First-principles data

GeAs2Te4 (R-3m) was studied in r2SCAN+rVV10, where its formation energy from the elements equals 0.00 eV/atom.
Within HSEsol, lithium tetraselenophosphate (Li₃PSe₄) (P4̄3m, No. 215) is found to have an atomic volume of 22.5 Å³/atom.
Within DFT-LDA, ThTaN₃ (R3̄c, No. 167) (compare: elements) is found to have a LDA-calculated energy gap of 0.52 eV.
Hg2O (C2/c) was studied in r2SCAN+rVV10, where its bulk modulus B_0 equals 48 GPa.